First-principles data

Calculations on the reaction CHF2* → CF2* + H* on Ir(211) with harmonic transition-state theory on rev-vdW-DF2 (remark: this method missed its lab check on barriers; the saddle is mainly another motion than the bond's breaking) yield a log10 k$_{fwd}$ (s⁻¹) at 200 °C of 10.4, a log10 k$_{fwd}$ (s⁻¹) at 300 °C of 10.7, a log10 k$_{fwd}$ (s⁻¹) at 400 °C of 11.0 and a log10 of the reverse rate constant in s⁻¹ at 300 °C, per site at unit coverages of 3.3.
Calculations on MoOCl$_{4}$* + SiH$_{3}$* → MoOCl$_{3}$* + SiH$_{3}$Cl* on Mo(321) with harmonic transition-state theory on optB88-vdW//rev-vdW-DF2 (remark: the same calculation in rev-vdW-DF2 missed its lab check on barriers; only an estimate, as no saddle converged; further bonds break past the saddle) yield a log10 of the forward rate constant in s⁻¹ at 200 °C, per site at unit coverages of 6.3, a log10 of the forward rate constant in s⁻¹ at 300 °C, per site at unit coverages of 7.5, a log10 of the forward rate constant in s⁻¹ at 400 °C, per site at unit coverages of 8.3 and a log10 of the reverse rate constant in s⁻¹ at 300 °C, per site at unit coverages of 8.5.
Calculations on *RuF5 + *Si → *RuF4 + *SiF on Ru(0001) with harmonic transition-state theory on rev-vdW-DF2 (remark: this method missed its lab check on barriers) yield a log10 of the forward rate constant in s⁻¹ at 200 °C, per site at unit coverages of 8.4, a log10 of the forward rate constant in s⁻¹ at 300 °C, per site at unit coverages of 9.2, a log10 of the forward rate constant in s⁻¹ at 400 °C, per site at unit coverages of 9.8 and a log10 of the reverse rate constant in s⁻¹ at 300 °C, per site at unit coverages of -5.7.
With harmonic transition-state theory on optB88-vdW//rev-vdW-DF2, we obtain for loss of a C atom from CCHCHCHCCHC* to the Rh(211) surface, leaving CHCCHCHCHC* + C* (remark: the same calculation in rev-vdW-DF2 missed its lab check on barriers) a log10 k$_{fwd}$ (s⁻¹) at 200 °C of 0.4, a log10 k$_{fwd}$ (s⁻¹) at 300 °C of 2.7, a log10 k$_{fwd}$ (s⁻¹) at 400 °C of 4.2 and a log10 of the reverse rate constant in s⁻¹ at 300 °C, per site at unit coverages of -1.3.
Calculations on the reaction SiH2N(CH3)2* → SiHN(CH3)2* + H* on Si-terminated C49-TiSi2(021) (axes a < c < b) with harmonic transition-state theory on r2SCAN+rVV10//rev-vdW-DF2 (remark: the same calculation in rev-vdW-DF2 missed its lab check on barriers) yield a log10 k$_{fwd}$ (s⁻¹) at 200 °C of 10.8, a log10 k$_{fwd}$ (s⁻¹) at 300 °C of 11.2, a log10 k$_{fwd}$ (s⁻¹) at 400 °C of 11.5 and a log10 of the reverse rate constant in s⁻¹ at 300 °C, per site at unit coverages of 6.6.